Calculated properties

When cubic ScTiMo4 in F-43m is calculated with SCAN, the N(E) within ~0.2 eV of EF is 0.757 states/eV per atom.

When orthorhombic ZrTiW2N2 in Amm2 is calculated with r2SCAN, the N(E) within ~0.2 eV of EF is 0.639 states/eV per atom, the Drude plasma energy ħω_p averaged over directions is 4.202 eV and the bulk resistivity × MFP, directional mean is 11.31 10⁻¹⁶ Ω m².

We ran HSE06 on K2CuCl in Cmcm and found that its N(E) within ~0.2 eV of EF is 0.182 states/eV per atom.

We ran PBEsol on CsZn4BiAs2 in P4/mmm and found that its N(E) within ~0.2 eV of EF is 0.167 states/eV per atom.